Computed values

| Crystal | Functional | Remark | Direction-averaged CLTE at 300 K [×10⁻⁶ K⁻¹] | experimental value |
|---|---|---|---|---|
| hexagonal close-packed Y | DFT-PBEsol | doubtful | 7.141 | linear thermal expansion coefficient 10.8 10⁻⁶/K (hexagonal) |